Simulation summary

Formula, Case, Functional, Remark, Conduction band minimum below the vacuum level [eV]
ZnMgAsCl, "2D sheet, +1% equibiaxial in-plane strain", DFT-PBE, doubtful, 3.96
MoSe2, 2D sheet, DFT-HSE06, -, 3.83
TiHfS4, 2D sheet, DFT-r2SCAN, -, 5.68
InSe, "2D sheet, -0.75% equibiaxial in-plane strain", TPSS, -, 4.31
GaIn2Sb3Te9, 2D sheet, DFT-PBEsol, doubtful, 4.66
Mo2S3Se, "2D sheet, +2.4% equibiaxial in-plane strain", BLYP, doubtful, 4.55
Sn2CO2, "2D sheet, +6% equibiaxial in-plane strain", HSE06@PBE, -, 5.76
GaIn3S4, "2D sheet, same cell size and shape as In3GaSe4", HSE06@PBE, doubtful, 4.65
Al4TeSe2S, "2D sheet, +3% equibiaxial in-plane strain", DFT (LDA), doubtful, 4.32
GaCuBr4, 2D sheet, DFT-PBE, -, 4.75
S3Br, 2D sheet, r²SCAN+D3(BJ), -, 5.15
WO2, 2D sheet, DFT-PBE, -, 5.22
WMoS4, "sheet, +1.5% biaxial strain in its plane", TPSS, -, 4.39
Al2BeS4, 2D sheet, HSE06@PBE, -, 2.99
CoCl2, "2D sheet, +1% uniaxial strain along the shortest lattice vector", DFT-r2SCAN, -, 5.42
Ge2MoCrTe6, "2D sheet, uniaxially strained in-plane by +0.5%, normal to a shortest lattice vector", PW91, -, 4.80
HfSSe, 2D sheet, DFT-r2SCAN, doubtful, 4.92
Sn3SSe5, "2D sheet, +1% equibiaxial in-plane strain", revPBE, doubtful, 4.90
GaNaI4, 2D sheet, RPBE, -, 5.05
GeSe, "2D sheet, same cell size and shape as GeS", rVV10, doubtful: it relaxed to a cell whose proportions differ from the given one's by over 8%, 3.73
ZrHfSe4, 2D sheet, HSE06@PBE, -, 4.71
Ge2Bi3SbTe8, "2D sheet, +1.5% equibiaxial in-plane strain", HSE06@PBE, -, 4.16
Sb2SeTe2, "sheet, +1.2% biaxial strain in its plane", DFT-PBEsol, doubtful, 4.33
GaInTe2, 2D sheet, PBE+D3(BJ), doubtful, 3.84
CdCaCl4, "2D sheet, uniaxially strained in-plane by -3%, normal to a shortest lattice vector", RPBE, -, 4.02
Ga2AlSb3Se9, 2D sheet, DFT-r2SCAN, doubtful, 5.03
Zr2TeS2Se, "2D sheet, same cell size and shape as Sn2TeS2Se", MS2, -, 5.07
ScBiSeTe2, 2D sheet, HSEsol, -, 4.50
MoS2, 2D sheet, DFT-r2SCAN, -, 4.45
MoW3Te8, 2D sheet, DFT-r2SCAN, -, 3.80
MoSTe, 2D sheet, DFT-PBEsol, doubtful, 4.75
In4Se3S, "sheet, +0.8% biaxial strain in its plane", DFT-PBEsol, doubtful, 4.56